1. Te diffusion along the Σ5 (310)[001] symmetric tilt grain boundary in fcc Ag: DFT (r2SCAN) (remark: this method missed its lab check) Q = E_f + E_m along [001] (E_f = 0 if no defect must form) 0.81 eV, Q = E_f + E_m along [1-30] (E_f = 0 if no defect must form) 0.93 eV, activation energy in the easiest direction minus the bulk value -0.38 eV, Q_gb − Q_v + E_seg (minimum over directions, E_seg < 0 for segregation) -1.03 eV
2. bulk diffusion of carbon in bcc molybdenum: DFT (PBEsol) (remark: the same calculation in r2SCAN missed its lab check) activation energy for diffusion (including any defect formation energy) 1.33 eV
3. W self-diffusion along the Σ9 (114)[1-10] symmetric tilt grain boundary in bcc W: DFT (r2SCAN) (remark: this method missed its lab check) Q = E_f + E_m along [1-10] (E_f = 0 if no defect must form) 2.60 eV, Q = E_f + E_m along [22-1] (E_f = 0 if no defect must form) 3.31 eV, activation energy in the easiest direction minus the bulk value -2.89 eV
4. Ag grain boundary diffusion along the Σ9 (221)[1-10] symmetric tilt boundary in fcc Cu: DFT (PBEsol) (remark: the same calculation in r2SCAN missed its lab check; may depend on the cell's width) Q = E_f + E_m along [1-10] (E_f = 0 if no defect must form) 0.90 eV, activation energy in the easiest direction minus the bulk value -1.02 eV, Q_gb − Q_v + E_seg (minimum over directions, E_seg < 0 for segregation) -1.25 eV
5. Ta diffusing along the (10-11)[1-210] STGB of hcp Ru: RPBE (remark: the same calculation in r2SCAN missed its lab check) Q = E_f + E_m along [1-210] (E_f = 0 if no defect must form) 3.63 eV, Q = E_f + E_m along [10-1-2] (E_f = 0 if no defect must form) 4.27 eV, activation energy in the easiest direction minus the bulk value -1.12 eV, Q_gb − Q_v + E_seg (minimum over directions, E_seg < 0 for segregation) -1.47 eV
6. diffusion of Ag along the boundary of a Σ7 (321)[-111] symmetric tilt bicrystal of fcc Au: RPBE (remark: the same calculation in r2SCAN missed its lab check) Q = E_f + E_m along [-111] (E_f = 0 if no defect must form) 0.61 eV, Q = E_f + E_m along [1-45] (E_f = 0 if no defect must form) 0.66 eV
7. nitrogen diffusing along a symmetric Σ3 (111)[1-10] tilt boundary in FCC rhodium: RPBE (remark: the same calculation in r2SCAN missed its lab check) Q = E_f + E_m along [1-10] (E_f = 0 if no defect must form) 0.99 eV, Q = E_f + E_m along [11-2] (E_f = 0 if no defect must form) 0.99 eV, activation energy in the easiest direction minus the bulk value -0.14 eV, Q_gb − Q_v + E_seg (minimum over directions, E_seg < 0 for segregation) -0.14 eV
8. Cu self-diffusion along the coincidence interface of Cu(111) with Si-terminated 3C-SiC(111), 13:9 coincidence cell, rotation angle 13.9°, SiC strained by -1.4% and -1.4%: DFT (r2SCAN) (remark: this method missed its lab check; an idealized interface) Q = E_f + E_m along [-101] (E_f = 0 if no defect must form) 1.60 eV, Q = E_f + E_m along [1-21] (E_f = 0 if no defect must form) 1.60 eV, activation energy in the easiest direction minus the bulk value -0.36 eV
9. Rh self-diffusion along the coincidence interface of Rh(111) with Ti-terminated TiN(111), 16:13 coincidence cell, rotation angle 13.9°, TiN strained by -0.4% and -0.4%: RPBE (remark: the same calculation in r2SCAN missed its lab check; an idealized interface) Q = E_f + E_m along [-101] (E_f = 0 if no defect must form) 2.97 eV, Q = E_f + E_m along [1-21] (E_f = 0 if no defect must form) 2.97 eV, activation energy in the easiest direction minus the bulk value -0.47 eV
10. Σ5 (310)[001] STGB self-diffusion in fcc Al: RPBE (remark: the same calculation in r2SCAN missed its lab check) Q = E_f + E_m along [001] (E_f = 0 if no defect must form) 0.52 eV, Q = E_f + E_m along [1-30] (E_f = 0 if no defect must form) 0.81 eV, activation energy in the easiest direction minus the bulk value -0.72 eV
11. Cu self-diffusion along the coincidence interface of Cu(001) with TiN(001), 13:9 coincidence cell, rotation angle 33.7°, TiN strained by 1.5% and 1.5%: DFT (r2SCAN) (remark: this method missed its lab check; an idealized interface) Q = E_f + E_m along [110] (E_f = 0 if no defect must form) 0.72 eV, Q = E_f + E_m along [-110] (E_f = 0 if no defect must form) 0.72 eV, activation energy in the easiest direction minus the bulk value -1.24 eV